First-principles data

compound; symmetry; case; theory; remark; net magnetic moment [μB/atom]
NiCuZnAl; F-43m; at the lattice parameters of PdCuZnAl; mBEEF; -; 0.00
PdNi2Al; P4/mmm; -1.5% [001] uniaxial strain, lateral dimensions fixed; DFT (PBEsol); -; 0.15
CsAuMnTe2; Cmme; -; DFT-LDA; not the ground state; 1.00
BaIr; R-3m; at 2 GPa; r2SCAN+SOC; doubtful; 0.20
Na3Eu2BiS6; C2/m; -; DFT (PBEsol); -; 1.00
MgFePt2; P4/mmm; under biaxial strain of +0.5% in the (001) plane; r2SCAN meta-GGA; -; 0.95
Mn2Au3Cu; P4/mmm; -; r2SCAN meta-GGA; -; 0.00
MoVTe4; P-6m2; -1.5% uniaxial strain along [1-100]; r2SCAN meta-GGA; -; 0.17
CsCl-type CoSi; Pm-3m; +1% uniaxial strain along [001]; HSE06 hybrid DFT; -; 0.47
ZrRhCo4; F-43m; -; HSE06 hybrid DFT; -; 1.16
AgCuF6; R-3; under biaxial strain of -1.2% in the (11-20) plane; HSE06 hybrid DFT; -; 0.00
Cu2MnSiSe4; Fmm2; -; DFT (PBEsol); -; 0.00
MoV2S6; R-3; on the lattice of MoSn2S6; optB88-vdW; -; 0.44
Co5AlIn2; I4/mmm; -; r2SCAN meta-GGA; -; 0.76
Rh3NiGa2; Cmmm; -; PBEsol+SOC; -; 0.16
Cr2SiMoC4; P3m1; -; BLYP; -; 0.49